{"compound": "GaNiAuPt", "space_group": "P4/nmm, #129", "system": "(1+1) SL", "method": "HSE06", "calculated band gap [eV]": 0.00}
{"compound": "MgZrCo2Ni2", "space_group": "Imm2", "system": "1 + 1 superlattice", "method": "PBEsol", "net moment [μB per atom]": 0.25}
{"compound": "NiCoV2Si2", "space_group": "P-6m2, #187", "system": "(1+1) SL", "method": "PET-OMat-S (machine-learned potential)", "bulk modulus [GPa]": 201}
{"compound": "ordered Hf0.5Ti0.5Pd3", "space_group": "P4/mmm, #123", "system": "(2+2) SL", "method": "HSEsol", "density of states within about 0.4 eV of the Fermi level [states/eV per atom]": 0.423}
{"compound": "TmNaSe2", "space_group": "R-3m, #166", "method": "PBEsol", "volume [Å³ per atom]": 24.6}
{"compound": "AuCuNi4", "space_group": "P-3m1, #164", "system": "(1+1) SL", "method": "OFR2", "net moment [μB per atom]": 0.38}
{"compound": "Co2AsTe2", "system": "free-standing 2D crystal, two monolayers stacked with a 180° twist, tellurium above tellurium", "method": "OFR2", "density of states within about 0.2 eV of the Fermi level [states/eV per atom]": 0.520}
{"compound": "ordered CsBa0.5Sr0.5Sb", "space_group": "Pccm, #49", "system": "(1+1) SL", "method": "PBEsol", "hole mass (harmonic mean over directions) [m_e]": 1.395, "shear modulus (Hill average) [GPa]": 6.21, "Young's modulus (Hill average) [GPa]": 16.29, "Poisson's ratio (Hill average)": 0.311, "longitudinal speed of sound in a polycrystal [km/s]": 2.318, "transverse speed of sound in a polycrystal [km/s]": 1.215}
{"compound": "SrCaO2", "space_group": "R-3m", "system": "2 + 2 superlattice", "method": "PBEsol", "volume [Å³ per atom]": 15.2}
{"compound": "Sn2AuSr", "space_group": "Cmcm, #63", "method": "r²SCAN", "volume [Å³ per atom]": 27.7}
{"compound": "TiFe2Al", "space_group": "P4/mmm", "method": "WC", "net moment [μB per atom]": 0.12, "measured": "TiFe2Al (phase not stated): saturation moment per atom = 0.0275 μB (4.2 K)"}
{"compound": "GdKSeS", "space_group": "P2/m, #10", "method": "LC-ωPBE", "calculated band gap [eV]": 7.22}